Computed values

Within HSE, BiLaO2Se (010) (space group P21/m, No. 11) (8.1 Å film) is found to have an EA of 1.70 eV.

PdPt7Sn (space group Imm2) was studied in SevenNet-l3i5 (machine-learned potential), where its mean atomic volume equals 16.2 Å³/atom.

Within r²SCAN, fluorine incorporated on the oxygen sublattice in rhombohedral SnCdO3 (1 in 24) is found to have a cell length a of 5.507 Å, a cell parameter along the c axis of 15.09 Å, a mean dopant–neighbour distance over the 3 closest atoms of 2.282 Å and a volumetric strain based on volume per atom of 1.537 %.

Arsenic incorporated on the titanium sublattice in 1T-TiS2 (1 in 9) was studied in r2SCAN-L (remark: doubtful: it includes the strain energy of another functional's geometry), where its energy of substitution equals 4.76 eV.

The (100) surface of In2GaP2As (space group I-4m2) (8.2 Å film) was studied in PBEsol+D3(BJ), where its EA equals 4.02 eV.

A neutral aluminum monovacancy (8-fold site) in Al3AgCo2 (space group P4/mmm, No. 123) (24-atom cell, from the pure elements) was studied in SevenNet-l3i5 (machine-learned potential), where its E_form equals 3.19 eV.

Within HSE, Sr2Ag2ZrS5 (space group C2/m) is found to have a calculated largest spacing between adjacent energy levels near the Fermi level of 1.161 eV and a calculated energy separation between the highest filled and lowest empty states of 1.161 eV.

Cd2MgSSe2 (space group Cmc21, No. 36) was studied in PBEsol+D3, where its electron effective mass m* equals 0.13 m0.

A neutral nitrogen monovacancy in Zr3NO (space group R-3, No. 148) (30-atom cell, from the pure elements) was studied in r²SCAN, where its E_form equals 3.69 eV.

Within r2SCAN+SOC, sulfur incorporated on the oxygen sublattice in NbZr3O (space group Pm-3m, No. 221) (1 in 8) is found to have an electronic DOS in a window of about ±0.4 eV centered on the Fermi energy of 0.751 states/eV per atom.

Within r²SCAN, a neutral tantalum-on-ruthenium antisite (next to 4 Nb, 5 Ru and 4 Ta) in Ru3NbTaTi (space group P4mm, No. 99) (24-atom cell) is found to have an electronic DOS in a window of about ±0.4 eV centered on the Fermi energy of 0.637 states/eV per atom.

PtAl3Cu2Ti4 (space group Amm2, No. 38) was studied in PET-OMat-S (machine-learned potential), where its enthalpy of formation equals -0.45 eV/atom.

A neutral Te-on-Sb antisite (next to 2 Se and 4 Te) in a sheet of Sb2SeTe2 (20-atom cell) was studied in mTASK (remark: doubtful), where its work function equals 4.34 eV.

Within r²SCAN, a neutral zinc monovacancy in ZnNi6Ti (space group P4/mmm, No. 123) (32-atom cell) is found to have a mean outward displacement of first-shell atoms from the defect site of -0.048 Å and a largest displacement magnitude among host-lattice atoms of 0.052 Å.

A neutral zirconium-on-cobalt antisite in In3Co2Zr3 (space group P31m, No. 157) (24-atom cell) was studied in GAM, where its electronic DOS in a window of about ±0.4 eV centered on the Fermi energy equals 0.770 states/eV per atom.

Within HSE, cadmium incorporated on the aluminum sublattice (site 2 of 2) in Al2B4N5As (space group R3, No. 146) (1 in 8) is found to have a calculated largest spacing between adjacent energy levels near the Fermi level of 3.262 eV, a calculated energy separation between the highest filled and lowest empty states of 0.829 eV, a net spin magnetisation per cell of 1 μB and a maximum local spin moment of 0.198 μB.

An ultrathin sheet of Pt3Se4Te2 (space group Cm, No. 8) (1 layer) was studied in rVV10 (remark: doubtful), where its EA equals 4.18 eV.

Within r2SCAN-L, a neutral copper monovacancy (next to 4 In and 8 Ni) in In4Cu3Ni5 (space group P2/m, No. 10) (24-atom cell) is found to have an electronic DOS in a window of about ±0.4 eV centered on the Fermi energy of 0.532 states/eV per atom.

Al5CuPtCo (space group P4mm, No. 99) was studied in HSE12s, where its magnetic moment per atom equals 0.17 μB/atom.

Within r²SCAN, Cd3BeS4 (space group P-43m, No. 215) is found to have a cell length a of 5.615 Å.

A neutral aluminum-on-arsenic antisite (next to 1 Al and 3 Ga) in AlGaNAs (space group Cm, No. 8) (36-atom cell) was studied in optB88-vdW, where its electronic DOS in a window of about ±0.4 eV centered on the Fermi energy equals 0.151 states/eV per atom.

Within HSE, HfTiNbN3 (space group P3m1) (remark: doubtful: it includes the strain energy of another functional's geometry) is found to have an enthalpy of formation of -1.54 eV/atom.

CdPb2S2Se (010) (space group P1, No. 1) (8.4 Å film) was studied in HISS, where its EA equals 3.59 eV.

AlPd8 (001) (space group I4/mmm, No. 139) (7.7 Å film) was studied in HSE, where its electronic DOS in a window of about ±0.2 eV centered on the Fermi energy equals 0.704 states/eV per atom.

Within r²SCAN, Cu2TiHfSi4 (space group P4mm, No. 99) is found to have a calculated bandgap of 0.00 eV.

Within r2SCAN+SOC, IrMg2Si2 (100) (space group P4/mbm, No. 127) (15.5 Å film) is found to have a work function of 4.09 eV.

Within BEEF-vdW, Ti6CSb2 (101) (space group Fm-3m, No. 225) (14.3 Å film) is found to have an electronic DOS in a window of about ±0.2 eV centered on the Fermi energy of 1.090 states/eV per atom.

Within r²SCAN, FeVTi2 (space group P4/mmm, No. 123) is found to have a compression modulus of 169 GPa.

Within HSE, NiPt2Fe3 (110) (space group P4/mmm, No. 123) (3.7 Å film) is found to have an electronic DOS in a window of about ±0.2 eV centered on the Fermi energy of 0.292 states/eV per atom and a maximum local spin moment of 3.591 μB.

Sc5GeS4 (100) (space group I4/m, No. 87) (8.2 Å film) was studied in WC (remark: doubtful: it includes the strain energy of another functional's geometry), where its surface energy per unit area equals 1.02 J/m^2.

CuAuRb2Te2 (010) (space group C2/m, No. 12) (8.1 Å film) was studied in LDA, where its EA equals 3.36 eV.

Within HSEsol, Au3Nb2 (110) (space group I4/mmm, No. 139) (4.1 Å film) is found to have an electronic DOS in a window of about ±0.2 eV centered on the Fermi energy of 0.736 states/eV per atom.